Calculated properties

With rev-vdW-DF2, we obtain for Cl substituting for Si at the coincidence interface of Pnma NiSi(010) with two sheets of graphene (one solute atom per 1.13 nm², matched at 4:21 surface cells, rotated by 12.6°, graphene strained by 2.4% and 1%) (remark: the same calculation in r2SCAN missed its lab check; an idealized interface, with no sites tried inside the graphene) a Rice-Wang change in the work of separation per solute atom (negative if embrittling) (solute on the NiSi fracture surface) of -0.54 eV.
With RPBE, we obtain for Ag at the (10$\bar{1}$1)[1$\bar{2}$10] symmetric tilt grain boundary of hcp Ru (Γ = 1/0.66 atoms/nm²) (remark: only its sign in r2SCAN was checked against measurements) a Rice-Wang change in the work of separation per solute atom (negative if embrittling) (solute left where the cleavage finds it) of -1.39 eV.
Calculations on Cl substituting for Al at the coincidence interface of NiAl(110) with bcc Ta(110) (1 solute per 0.70 nm², 2:3 surface unit cell match, twist angle 0°, Ta strain 0.1% and 0.1%) with DFT (PBEsol) (remark: the same calculation in r2SCAN missed its lab check; an idealized interface, with no sites tried inside the Ta; the conductor would break within itself first) yield a Rice-Wang change in the work of separation per solute atom (negative if embrittling) (solute on the NiAl fracture surface) of -1.64 eV.
With r2SCAN meta-GGA, we obtain for Co at the Σ5 (310)[001] symmetric tilt grain boundary in bcc Nb (one solute atom per 0.86 nm²) (remark: only its sign was checked against measurements; the two sides sheared, so it depends on the coverage) a Rice-Wang change in the work of separation per solute atom (negative if embrittling) (solute at its most stable site on either fracture surface) of 0.75 eV and a change in the work of separation per area (solute at its most stable site on either fracture surface) of 0.14 J/m².